Simulation summary

RbTl2(CO3)2 (P-1) | r2SCAN+rVV10 | E_f -1.38 eV atom⁻¹
yttrium orthotantalate (P2₁/c) | r²SCAN | energy separation between the two highest valence bands 0.28 eV
sodium hexabromorhenate(IV) (R3̄) | r2SCAN+rVV10 | effective mass of electrons in the (001) plane 4.6 mₑ | c-axis electron effective mass 3.8 mₑ
Ba₈Sb₄H₂O (I4/mmm) | r2SCAN+rVV10 | B/G 1.62 | longitudinal sound velocity vL 3.56 km s⁻¹ | speed of sound (transverse waves) 2.07 km s⁻¹ | average sound velocity 2.30 km s⁻¹ | Debye temperature θD 212 K | minimum lattice thermal conductivity 0.41 W/(m·K)